Calculated properties

compound	symmetry	system	theory	remark	result
TaCu2	P6/mmm	(11-20) surface, 6.3 Å film	DFT-PBEsol	-	DOS near E_F (about ±0.2 eV) 0.935 states/eV per atom
InBi2S4I	No. 12	-	DFT-HSE06	-	E_form -0.50 eV atom⁻¹
fluorite PaO2	-	Gd atom occupying a Pa lattice site, 1 in every 8 substituted	DFT-HSE06	doubtful	substitution energy -3.73 eV
CdLa3Mg2	No. 38	-	PET-OMat-S (machine-learned potential)	-	volume per atom 29.6 Å^3/atom
Al2CuAu7 (100)	No. 139	film 6.2 angstroms in thickness	SG4	doubtful	DOS near E_F (about ±0.2 eV) 0.353 states/eV per atom
ordered InP0.8Sb0.2 (010)	No. 8	film 8.5 angstroms in thickness	DFT-r2SCAN	-	surface energy per unit area 0.60 J m⁻²
Ni3Ca2P4	No. 115	neutral vacancy on the Ni sublattice (site 3 of 3), 36 atoms per supercell, pure elements as reference	r2SCAN+rVV10	-	ΔE_f 1.27 eV
VBa2S4	No. 139	Nb atom occupying a vanadium lattice site, 1 in every 5 substituted	DFT-HSE06	-	net spin magnetic moment per cell 5 μ_B; largest on-site spin moment 1.264 μ_B